Calculated properties

bare GaAs(110), N atom (bonded to 2 C and Si, and to Ga of the surface) of intact adsorbed SiH(NMe2)3, coverage 0.74 per nm²; HSE06 ΔSCF on r²SCAN+rVV10 geometries (remark: not checked against measurements); core-level N 1s binding-energy shift (relative to N bonded to 2 C and Si in gaseous SiH(NMe2)3): 0.61 eV
CF2 on the bare rhenium (0001) surface, coverage 0.95 per nm², reacted: split into CF (on Re) and F (on Re), 1 C-F bond opened; vdW-DF2 (remark: the same calculation in r2SCAN+rVV10 missed its lab check; other products may be lower); reactive adsorption energy from the gas (negative if exothermic): -3.35 eV
reaction Ir(EtCp)(CO)2* → Ir(cyclo[C(CHCH3)CHCHCHCH])(CO)2* + H* on Ir(111) precovered with 5.6 CO per nm², 1.61 nm² cell; rev-vdW-DF2 (remark: this method missed its lab check on clean surfaces' barriers); activation barrier from the adsorbed reactant: 0.73 eV
titanium carbosilicide in P6_3/mmc, neutral vacant C site (Vac_C), removed C referred to the pure element; r²SCAN+rVV10 on rescaled r²SCAN geometries (remark: not checked against measurements); formation energy: 2.74 eV
aqueous conversion of [ScCl(H2O)5]²⁺ (octahedral, singlet) to [ScCl(H2O)6]²⁺ (pentagonal bipyramidal, singlet), balanced by liquid water; ωB97M-V/SMD//B3LYP-D4 with no outer waters (remark: not checked against measurements); standard Gibbs energy change at 25 °C: 11.0 kJ/mol
a-In–Ga–Zn–O with cation ratio In:Ga:Zn = 5:1:6, O atom (neighbours Zn at 1.94 Å (which has 4 O), Zn at 2.00 Å (4 O), In at 2.11 Å (4 O), In at 2.11 Å (6 O); 2.87 Å from the defect) at an O vacancy holding two H (charge 0; as two H on metals; the missing O was bonded to 1 In and 2 Zn; nearest metals Zn at 1.9 Å, In at 2.1 Å, Zn at 2.1 Å, Zn at 2.8 Å and Zn at 3.0 Å); LAK ΔSCF on r²SCAN geometries (remark: not checked against measurements; a learned potential made the glass; includes a lasting rearrangement of the glass); core-level O 1s binding-energy shift (relative to its element's mean in the defect-free film): -0.23 eV
zinc-blende boron nitride, Ti-on-B substitution (Ti_B), net spin 0 μB at charge +1 and 1 μB at charge 0; hybrid DFT (HSE06); transition level above valence band (+1/0): 3.25 eV; transition level below conduction band (+1/0): 2.54 eV
hydrolysis of the Si–O bond in the SiO2 cluster model SiF3-OSiH3 by H2O in aqueous solution, 4 further explicit waters, in pure water, associative path; DLPNO-CCSD(T)/CBS//B3LYP-D4 plus ωB97M-V/SMD solvation (remark: this method missed its lab check); Gibbs energy of the reactant complex relative to the separated reactants (25 °C): 30.1 kJ/mol; Gibbs energy of the first transition state relative to the separated reactants (Si-O forms, 25 °C): 39.8 kJ/mol; Gibbs energy of the first intermediate relative to the separated reactants (adduct, 25 °C): 25.5 kJ/mol; Gibbs energy of the second intermediate relative to the separated reactants (adduct, 25 °C): 21.3 kJ/mol; Gibbs energy of the third transition state relative to the separated reactants (Si-O breaks and H transfer, 25 °C): 40.8 kJ/mol; Gibbs energy of the product complex relative to the separated reactants (25 °C): 32.0 kJ/mol